First-principles data

compound  system  functional  remark  result
MeSH adsorbed on bare Mo(110)  coverage 0.89 per nm², intact  r2SCAN+rVV10  at best metastable, as a reacted form is lower in r2SCAN+rVV10  minimum S-Mo distance between adsorbate S and surface Mo 2.43 Å; largest-magnitude change in S-H bond length on adsorption (signed) 0.019 Å; largest-magnitude change in S-C bond length on adsorption (signed) 0.014 Å; largest-magnitude change in C-H bond length on adsorption (signed) 0.004 Å
H2S/β-Mo2N(001) (clean surface)  coverage 0.69 per nm², intact  rev-vdW-DF2  the surface is metastable, as it has a lower form; at best metastable, as a reacted form is lower in r2SCAN+rVV10; a bond of the surface opens  minimum S-Mo distance between adsorbate S and surface Mo 2.50 Å